formula; space group; case; theory; remark; result
AlCl3 adsorbed on GaN(0001), with OH on three in four of the top Ga atoms and H2O on the rest; -; coverage 0.95 per nm², intact; RPA+rSE@PBEsol//r2SCAN+rVV10; "not checked against measurements; the slab has an unscreened polarization field; counts from the monomer, though the vapour can be largely dimers; the surface is metastable, as it has a lower form; a bond of the surface opens"; adsorption energy (negative if bound) -2.70 eV
amorphous In-Ga-Zn oxide (In:Ga:Zn = 1:2:1); -; "O atom (neighbours Ga at 1.83 Å (which has 4 O), Ga at 1.89 Å (4 O), Zn at 1.92 Å (4 O); 2.41 Å from the defect) at an O vacancy (charge 0; the missing O was bonded to 3 Ga; nearest metals Ga at 1.5 Å, Ga at 1.7 Å, Ga at 2.6 Å, Ga at 3.4 Å and Zn at 3.4 Å)"; r2SCAN ΔSCF; "not checked against measurements; a learned potential made the glass"; core-level O 1s binding-energy shift (relative to its element's mean in the defect-free film) 0.40 eV
gas-phase reaction SiH2(NMe2)2 → SiH(NMe2) + HNMe2; -; -; transition-state theory on ωB97M-V//PBE0-D3(BJ); not checked against measurements; "log10 of the high-pressure rate constant in s⁻¹ (200 °C) -18.1; log10 of the high-pressure rate constant in s⁻¹ (300 °C) -12.6; log10 of the high-pressure rate constant in s⁻¹ (400 °C) -8.7"
gas-phase abstraction Rh(acac)(cod) + OH → Rh(CH3C(O)CHC(CH2)O)(cod) + H2O; -; acac: acetylacetonate, cod: 1,5-cyclooctadiene; ωB97X-D3(BJ); -; "reaction entropy at 298 K and 1 bar 7.7 J/(mol K); zero-point contribution to the reaction enthalpy -1.5 kJ/mol"
gaseous HfCl(NH3); -; name: amminechlorohafnium; binary-encounter-Bethe (BEB) theory on Hartree-Fock orbitals with an ωB97M-V threshold; "not checked against measurements; its ionization threshold is unsure; Hartree-Fock's electronic state may differ from DFT's"; "electron-impact ionization rate coefficient (Maxwellian electrons, kT = 2 eV) 3e-15 m³/s; electron-impact ionization rate coefficient (Maxwellian electrons, kT = 3 eV) 1.2e-14 m³/s; electron-impact ionization rate coefficient (Maxwellian electrons, kT = 5 eV) 4.2e-14 m³/s; electron-impact ionization rate coefficient (Maxwellian electrons, kT = 10 eV) 1.4e-13 m³/s"
the product complex of the gas-phase reaction Al(CH3CH(CH3)O)(CH3)2 + SiH(OSiH3)3 → AlH(CH3CH(CH3)O)(CH3) + Si(CH3)(OSiH3)3; -; "singlet; second reactant: a molecular model of a hydride; surface modeled: silica"; r2SCAN-D4//ωB97X-D3(BJ); not checked against measurements; enthalpy at 298 K relative to the separated reactants -110.8 kJ/mol
the gas-phase dissociative ionization e⁻ + Ru(CO)3(NMe3) → Ru(CO)3⁺ + NMe3 + 2 e⁻; -; -; r2SCAN-D4//ωB97X-D3(BJ); not checked against measurements; thermochemical threshold energy at 0 K 9.34 eV
SiF4 adsorbed on the clean C54 TiSi2(001) surface; -; non-dissociative adsorption, θ = 0.64 nm⁻²; r2SCAN+rVV10; "the thin slab distorts; the surface is metastable, as it has a lower form; a bond of the surface opens"; "net Bader charge on the adsorbate -0.97 e; work function change on adsorption 0.61 eV"
gas-phase dissociative electron attachment e⁻ + SnCp → Sn + Cp⁻; -; -; PBE0-D3(BJ)//ωB97X-D3(BJ); "not checked against measurements; an atom's spin-orbit lowering may be too small"; thermochemical threshold energy at 0 K 0.67 eV
dissociation of adsorbed CH2C(CH)NCH into CHC(CH)NCH* and H* on Si-terminated CoSi2(111); -; -; RPBE//rev-vdW-DF2; -; activation barrier from the adsorbed reactant 0.98 eV
CHCHCCHCHC* fragmentation step giving CCHCHC* + C2H2* on an Co(0001) slab; -; -; r2SCAN+rVV10//rev-vdW-DF2; "not checked against measurements; its magnetic state may differ from rev-vdW-DF2's"; reaction energy (each species adsorbed separately) -0.18 eV
Cl2 adsorbed on bare Ru(0001); -; coverage 0.99 per nm², reacted: split into 2 × Cl (on Ru), 1 Cl-Cl bond opened; r2SCAN+rVV10; -; nonlocal dispersion term of the adsorption energy -0.38 eV
Si0.5Ge0.5(100)-(2×1), with one H on each dimer atom; -; etch step F2(g) → F (on the site's neighbour Ge) + F (on the site's neighbour Ge), with the surface's Ge-Ge parted (the first reaction of F2 near the Si-Ge back bond of (*Ge)(*GeH)(*Si)SiH), at a site with one Si that starts bonded to H at 1.49, Si at 2.36, Ge at 2.40 and Ge at 2.45 Å, 1.22 nm² cell; HSE06-D3(BJ)//r2SCAN+rVV10; "not checked against measurements; its electronic state is in doubt; one random arrangement of the alloy"; reaction energy (from the separated reactants to the product) -3.75 eV
transition structure for gas-phase silyl-group transfer between ScCl3 and SiH4 to form Sc(SiH3)Cl2 and HCl; -; reaction path with spin multiplicity 1; ωB97X-D3(BJ); -; "Sc-Cl distance (breaking bond) 2.54 Å; Sc-Cl Mayer bond order (breaking bond) 0.48; H-Si distance (breaking bond) 2.22 Å; H-Si Mayer bond order (breaking bond) 0.13; Sc-Si distance (forming bond) 2.74 Å; Sc-Si Mayer bond order (forming bond) 0.81"
amorphous ternary oxide containing gallium and zinc in a mole ratio of 1 to 1; -; "O atom (neighbours Ga at 1.84 Å (which has 3 O), Ga at 1.93 Å (5 O), Ga at 1.97 Å (4 O); 1.97 Å from the defect) at an O vacancy holding one H (charge 0; as H on metal; the missing O was bonded to 3 Ga; nearest metals Ga at 1.8 Å, Ga at 1.9 Å, Ga at 2.3 Å, Zn at 3.1 Å and Zn at 3.2 Å)"; HSE06 on r2SCAN geometries; "not checked against measurements; a learned potential made the glass; this form is never the stable one in HSE06"; "isotropic ¹⁷O hyperfine coupling -86.0 MHz; principal ¹⁷O hyperfine value (smallest in size) -59.0 MHz; principal ¹⁷O hyperfine value (middle in size) -60.0 MHz; principal ¹⁷O hyperfine value (largest in size) -138 MHz"
N on O's site in amorphous In-Ga-Zn oxide (In:Ga:Zn = 4:2:3); -; at an O site originally bonded to Ga at 1.80 Å, Zn at 1.89 Å, In at 2.14 Å; HSE06 (relaxed in HSE06); "a learned potential made the glass; not checked against measurements, and a related check on crystals missed; the RPA puts such levels lower in energy; one site in one model"; transition level below conduction band (+1/-1) 0.92 eV
gas-phase dissociative electron attachment e⁻ + Ir(MeCp) → Ir⁻ + MeCp; -; -; ωB97M-V//ωB97X-D3(BJ); not checked against measurements; thermochemical threshold energy at 0 K 1.43 eV
4H-SiC; P63mc; F on C's site next to P on Si's site, 4H polytype, charge +2, on the C site with 4 Si at 1.89 Å and the Si site with 4 C at 1.89 to 1.90 Å, atom: P with 3 C at 1.83 to 1.87 Å, part of the defect; r2SCAN ΔSCF; such values missed their lab check, which had only other elements; "core-level P 2p binding-energy shift (relative to P on Si's site at charge +1) -1.55 eV; initial-state part of the P 2p shift (relative to P on Si's site at charge +1) -1.21 eV; final-state (screening) part of the P 2p shift (relative to P on Si's site at charge +1) -0.34 eV"
La-Ir-In compound LaIrIn2; No. 63; r²SCAN geometry, a < c < b setting; HSE06; -; "ballistic conductance per area (across the (001) plane) 0.418 ×10¹⁵ S/m²; ballistic conductance per area (across the (100) plane) 0.378 ×10¹⁵ S/m²; ballistic conductance per area (across the (010) plane) 0.350 ×10¹⁵ S/m²; ballistic conductance per area (across the (110) plane) 0.380 ×10¹⁵ S/m²; ballistic conductance per area (across the (101) plane) 0.395 ×10¹⁵ S/m²; ballistic conductance per area (across the (011) plane) 0.415 ×10¹⁵ S/m²"
gas-phase dissociative ionization e⁻ + GaEt2Cl → GaEtCl⁺ + C2H5 + 2 e⁻; -; -; B2GP-PLYP-D3(BJ)//ωB97X-D3(BJ); not checked against measurements; thermochemical threshold energy at 0 K 9.73 eV
additional rhenium atom in the amorphous Ru50Ta50 matrix; -; atom relaxed after insertion at the largest voids, unweighted mean over sites; r2SCAN; a learned potential made the glass; "Bader charge of Re (at the easiest hop's saddle) -0.57 e; Bader volume of Re (at the easiest hop's saddle) 18.6 Å³; magnetic moment of Re (at the easiest hop's saddle) 0.0 μB; distance from Re to its nearest atom (at the easiest hop's saddle) 2.45 Å"
α-Al2O3; -; C substitutional on O, charge 0, spin 1, about C2 symmetry, nucleus: O with 4 Al at 1.85 to 1.98 Å, 2.72 Å from the atom with the most spin, mean of 2 alike; DD-PBE0 on HSE06 geometries; -; "isotropic ¹⁷O hyperfine coupling a -5.50 MHz; axial ¹⁷O hyperfine coupling b (A∥ = a + 2b) -2.58 MHz; quadrupole coupling eQVzz/h of ¹⁷O 2.61 MHz; net spin on the atom (in its Voronoi cell) 0.028 electrons"
reaction Al(acac)(CH3)2* → Al(CH3)2* + acac* on Mo(111); -; acac: acetylacetonate; harmonic transition-state theory on rev-vdW-DF2; "this method missed its lab check on barriers; the barrier may be far too high, as the path may not begin at the reactant's lowest pose"; "log10 of the forward rate constant in s⁻¹ (200 °C) 8.4; log10 of the forward rate constant in s⁻¹ (300 °C) 9.2; log10 of the forward rate constant in s⁻¹ (400 °C) 9.8; log10 of the backward rate constant in s⁻¹ (300 °C, per site at unit coverages) 5.2; log10 of the reaction probability per collision from the gas (300 °C) 0.0"
zinc-blende BAs; -; Co substitutional on B; r2SCAN; -; "distance from the Co atom to its nearest neighbour, As (charge +1) 2.21 Å; displacement of the Co atom from the lattice site (charge +1) 0.01 Å; distance from the Co atom to its nearest neighbour, As (charge 0) 2.21 Å; displacement of the Co atom from the lattice site (charge 0) 0.01 Å"